Task: estimate the r²SCAN result for the indium–fluorine complex (InHf–FO) in m-hafnia (defect charge 0, O site with CN = 3, host d(O–Hf) = 2.04–2.14 Å).
Answer: Bader charge of Hf (one atom 4.0 Å from the defect's centre) 2.65 e, Bader charge of O (one atom 4.1 Å from the defect's centre) -1.34 e, Bader charge of O (one atom 4.6 Å from the defect's centre) -1.35 e and Bader charge of O (one atom 4.8 Å from the defect's centre) -1.35 e